Formula; Space group; System; Functional; Remark; Result
In-substituted wurtzite GaN (8.33% cation-site substitution); -; (0001) epitaxial film, -1% biaxial strain, alloy modeled by one Ga₄₄In₄N₄₈ SQS; r2SCAN; not checked against measurements; longitudinal sound speed along c at open circuit 7.99 km/s
Cu2O(100) with 5.6 bridging OH per nm² (a model of copper's native oxide), carrying the product of O-H* + MoCl5 → O-MoCl4* + HCl; -; reaction MoCl4* + H2 → MoHCl3* + HCl, 1.43 nm² periodic slab model; r²SCAN+rVV10; not checked against measurements; "reaction energy (from the separated reactants to the adsorbed products) 1.04 eV; reaction energy (from the separated reactants to the separated products) 1.40 eV; desorption energy of the gaseous product 0.36 eV"
the fourth transition state in the aqueous cleavage of the Si-O bond of Si(NH2)3-OSiH3 (a cluster model of silicon oxynitride) by water (helped by H3PO4); -; "3 further explicit waters, etchant at 1 mol/L, associative path; at this point: H transfer"; B3LYP-D4/C-PCM; -; "Si-O distance (bond to the leaving group) 1.636 Å; magnitude of the imaginary frequency 890 cm-1"
substitutional nitrogen impurity (N_O) in an amorphous oxide of In and Ga in the atomic ratio 1:5; -; relative to half a molecule each of N₂ and O₂, electron chemical potential at the CBM, O site originally bonded to Ga at 1.84, 1.84 and 1.92 Å; HSE06; "a learned potential made the glass; not checked against measurements, and a related check on crystals missed; one site in one model"; formation energy (charge -1) 3.10 eV
GaMe3 adsorbed on hydroxylated rutile SnO2(110), with 4.7 terminal OH and 4.7 bridging OH per nm²; -; 0.78 intact molecules per nm²; rev-vdW-DF2//r²SCAN+rVV10; "not checked against measurements; depends on the slab's thickness"; adsorption energy (negative if bound) -0.65 eV
initially bare wurtzite-structure ZnO(101̄0) in which each of 4.5 O per nm² has been replaced by 2 Cl; -; in-plane supercell area: 1.34 nm2; r²SCAN+rVV10; a rebuilt layer, which a real surface needn't reach; "mean Bader charge (added Cl bonded to 2 Zn) -0.60 e; mean Cl-Zn bond length (added Cl bonded to 2 Zn) 2.291 Å"
polar orthorhombic (Pca21) Hf0.5Zr0.5O2 with Ba on 6.25% of the cation sites and compensating vacancies on 3.12% of the O sites; -; stress-free, one quasi-random Hf15Zr15Ba2O62 cell, lowest unconstrained path found for polarization reversal in 32 formula units; HSE06 on r²SCAN+rVV10 geometries; -; calculated band gap (at the transition state) 5.46 eV
(Mg, Si)-codoped w-Al₀.₆₇Sc₀.₃₃N with Mg on 8.33% and Si on 8.33% of cation sites; -; zero external stress, random alloy modelled by one Al₂₄Sc₁₆Si₄Mg₄N₄₈ SQS; r²SCAN+rVV10; -; longitudinal sound speed along c at open circuit 8.60 km/s
gas-phase ligand-exchange TS for Ta(CH₃)₃Cl₂ + Si₂H₆ → TaH(CH₃)₃Cl + SiH₃SiH₂Cl; -; singlet reaction channel; ωB97X-D3(BJ); -; "magnitude of the imaginary frequency 138 cm-1; Ta-Si distance (additional bond between the two reactants) 3.24 Å; Ta-Si Mayer bond order (additional bond between the two reactants) 0.18; total Hirshfeld charge on the first reactant's atoms 0.06 e"
hexagonal B₂Ta; P6/mmm; Cu diffusion by exchange with a vacancy, replacing tantalum, with a tantalum-site vacancy as its partner; optB86b-vdW on r²SCAN geometries; the same calculation in r2SCAN missed its lab check; activation energy of diffusion at a fixed vacancy concentration 5.04 eV
cubic Rh; Fm3̄m; point defect Ga_Rh; RPBE; the same calculation in PBEsol missed its lab check; isotropic principal value of the elastic dipole (positive if it expands the crystal) 0.7 eV
a-InGaZnO (In:Ga:Zn = 1:2:1) with one O atom replaced by N; -; at an O site originally bonded to Ga at 1.84 Å, Zn at 1.88 Å, Ga at 1.88 Å; HSE06 (relaxed in HSE06); "a learned potential made the glass; not checked against measurements, and a related check on crystals missed; one site in one model; may include the glass's own relaxation"; "transition level below conduction band (+1/0) 0.22 eV; transition level below conduction band (0/-1) 0.86 eV; transition level above valence band (+1/-1) 2.38 eV; transition level above valence band (+1/0) 2.70 eV; transition level above valence band (0/-1) 2.06 eV"
gas-phase reaction GeMe3(NHiPr) → GeHMe3 + HN=CMe2; -; -; PBE0-D3(BJ); -; "magnitude of the transition state's imaginary frequency 758 cm-1; C-H distance in the transition state (breaking bond) 1.389 Å; Ge-N distance in the transition state (breaking bond) 2.309 Å; Ge-H distance in the transition state (forming bond) 1.743 Å"
Ge(100)-(2×1), with one H on each dimer atom; -; band of the bend of GeH bonded to three Ge (6 modes per cell) at the reacting site before the step Ge-H* + MoO2Cl2 → Ge-MoO2Cl* + HCl, 1.3 nm² cell; PBEsol; not checked against measurements; infrared intensity (per cell, field normal to the surface) 0.5 km/mol
In-substituted wurtzite AlN (8.33% cation-site substitution); -; (0001) epitaxial film, +2% biaxial strain, alloy modeled by one Al₄₄In₄N₄₈ SQS; LDA; the same calculation in HSE06 missed its lab check; calculated band gap (counting any defect levels) 3.28 eV
O-site Cl dopant in a-In₂O₃; -; site-averaged, EF at the CBM, relative to ½Cl₂ and ½O₂; HSE06 (relaxed in HSE06); "a learned potential made the glass; not checked against measurements; some sites trap no further electrons"; formation energy (charge +1) 1.32 eV
gas-phase reaction GeH2 → GeH + H; -; -; r²SCAN-D4//PBE0-D3(BJ); -; bond dissociation enthalpy at 298 K 281.8 kJ/mol
c-[CH₂CH₂CHCHCH] adsorbed on NiSi₂(111) with Si termination; -; -; rev-vdW-DF2; this method missed its lab check; formation energy (against CH4(g) and H2(g)) 4.08 eV
wurtzite AlN with Mg on 25% of the cation sites and Ta on 12.5% of the cation sites; -; (0001) film at +3% biaxial strain, one quasi-random Al30Mg12Ta6N48 cell; PBEsol; not checked against measurements; "lattice constant a 3.323 Å; lattice constant c 4.842 Å"
α-AlB₄Lu; -; r2SCAN-optimized geometry with lattice parameters c < a < b; r²SCAN + SOC; -; mean Fermi velocity 7.89 ×10⁵ m/s
an adatom of In on free-standing monolayer 2H-MoSe2; -; -; dielectric-dependent range-separated hybrid r²SCAN; "the defect holds the carrier little better than the perfect sheet does; such values missed their lab check"; "transition level above valence band (0/-1) 2.48 eV; transition level below conduction band (0/-1) -0.04 eV; transition level relative to the vacuum level (0/-1) -3.51 eV"
β-ZrF4(-111); -; reaction Zr* + 4 F* + 3 Hacac(g) → Zr vacancy + ZrF(acac)3(g) + 3 HF(g) at a top Zr atom (originally bonded to 6 F), 1.80 nm² cell; HSE06-D3(BJ)//r²SCAN+rVV10; r2SCAN+rVV10 missed its lab check on which materials etch; overall reaction energy per atom removed 2.28 eV
homogeneous gas reaction in which Ru(CO)₄ oxidatively adds NH₃ to afford RuH(NH₂)(CO)₄; -; -; ωB97X-D3(BJ); -; "Hirshfeld charge on the Ru in the first reactant 0.13 e; N-H distance (reacting bond in the second reactant) 1.01 Å; N-H Mayer bond order (reacting bond in the second reactant) 1.00; Hirshfeld charge on the N in the second reactant -0.33 e"
substitutional Mo at a site 1.8 Å below the Cu(100) surface; -; -; rev-vdW-DF2; -; "height of Mo above the clean surface's top atoms -1.65 Å; displacement of Mo from the lattice site 0.10 Å; distance from Mo to the nearest Cu 2.55 Å; Bader charge of Mo 0.50 e; largest displacement of a host atom 0.13 Å"
N(CH₃)₂* + NH₃* → HN(CH₃)₂* + NH₂* on Mo(321); -; -; r²SCAN+rVV10//rev-vdW-DF2; not checked against measurements; reaction energy (each species adsorbed separately) -0.13 eV
I-adsorbed Ag(111) (θ = 4.6 I/nm², initially adsorbate-free surface); -; removal of one surface atom as Ag(g), in-plane supercell area: 0.86 nm2; r²SCAN+rVV10; "not checked against measurements; an upper bound"; removal energy (at the easiest site found, with any ligands taken from the surface) 3.55 eV
GaAs; F-43m; Frank partial of interstitial type, Burgers vector 1/3⟨111⟩, line along ⟨110⟩, fault plane (111), core structure: 5/7 ring, with every atom fourfold, dipole array with cores 20 Å apart; r2SCAN; "not checked against measurements; the cell has little or no gap, so it may not be converged"; "smallest bond angle (at the Ga core) 82 degrees; largest bond angle (at the Ga core) 138 degrees"
bare (110) face of InP; -; "Cl atom (in Cl3Hf; bonded to Hf; Cl-Hf 2.28 Å) of the adsorbed product of the step HfCl4 → HfCl3* + Cl*, 0.68 nm⁻² coverage"; PBEsol ΔSCF on r²SCAN+rVV10 geometries; "not checked against measurements; the product may have lower forms"; core-level Cl 2p3/2 binding-energy shift (relative to Cl bonded to Hf in gaseous HfCl4) -1.49 eV
HCN on the (111) surface of nickel; -; -; RPBE//rev-vdW-DF2; the same calculation in rev-vdW-DF2 missed its lab check on binding energies; "harmonic free energy of adsorption at 10 Pa (200 °C) 0.39 eV; harmonic free energy of adsorption at 10 Pa (300 °C) 0.64 eV; harmonic free energy of adsorption at 10 Pa (400 °C) 0.89 eV"
cyclic CH₂CH₂CH₂CH₂CHCH adsorbed on the Si-terminated (101̄1) surface of hexagonal MoSi₂; -; -; rev-vdW-DF2; -; "zero-point energy change on adsorption 0.04 eV; net Bader charge on the adsorbate -1.13 e; work function change on adsorption (one adsorbate per 1.07 nm²) -0.68 eV; highest harmonic wavenumber of the adsorbate 2969 cm-1"
amorphous indium gallium zinc oxide with an atomic ratio of In:Ga:Zn = 2:2:1; -; "O atom (bonded to 3 In; to 4 In without the defect; 3.46 Å from the defect) at interstitial H (charge -1; as a hydroxyl; nearest metals Ga at 2.6 Å, In at 2.6 Å, Ga at 2.6 Å, In at 2.7 Å and Ga at 3.1 Å)"; HSE06 on r²SCAN geometries; "such values missed their lab check; a learned potential made the glass; it may ionize in a larger cell; metals trap two of the electrons, and in HSE06 such forms are almost never as stable as charge +1"; quadrupole coupling C_Q of ¹⁷O -3.63 MHz
amorphous In-Zn-O with In:Zn = 1:5; -; "Zn atom (bonded to 4 O; 2.71 Å from the defect) at interstitial H (charge -1; as a hydroxyl; nearest metals Zn at 2.3 Å, Zn at 2.3 Å, Zn at 2.6 Å, Zn at 2.7 Å and Zn at 2.9 Å)"; r2SCAN; "such values missed their lab check; a learned potential made the glass; it may ionize in a larger cell; metals trap two of the electrons, and in HSE06 such forms are almost never as stable as charge +1"; "quadrupole coupling C_Q of ⁶⁷Zn -17.6 MHz; field-gradient asymmetry η 0.84"